Computed values

| formula | symmetry | method | electronic DOS in a window of about ±0.4 eV centered on the Fermi energy [states/eV per atom] | near-EF spin polarization [%] | largest local spin magnetic moment μ_spin [μB] |
|---|---|---|---|---|---|
| hexagonal Cr4AlN3 | P6_3/mmc, #194 | DFT (r2SCAN) | 0.428 | 11.52 | 2.837 |